First-principles data

CdHg3I8 in P-42m, tetragonal, neutral iodine vacancy (V_I) (next to 1 Cd and 1 Hg), 24-atom cell by PBE+D3(BJ) (remark: doubtful) => calculated largest Eg near the Fermi energy 0.549 eV